Simulation summary

diffusion of the pair of substitutional S and a vacancy on Si sites along the Σ3 (111)[1-10] symmetric tilt grain boundary in fluorite NiSi2 by RPBE (remark: not checked against measurements) => migration energy along [11̄0] 1.42 eV, migration energy along [112̄] 1.42 eV, lowest-direction migration energy relative to bulk 0.06 eV, migration barrier in the easiest direction minus the bulk's, plus the segregation energy -0.24 eV
Hf (space group P63/mmc), Sn migration by the vacancy mechanism, on Hf's site, paired with a vacancy of Hf by optB86b-vdW on r²SCAN geometries (remark: not checked against measurements) => migration barrier within the (001) plane 0.94 eV, upper bound on the 3D migration barrier 1.01 eV, highest saddle-point energy for solute jumps, relative to the most stable solute–vacancy pair 0.80 eV, Eb(solute–vacancy), with Eb > 0 for attraction 0.13 eV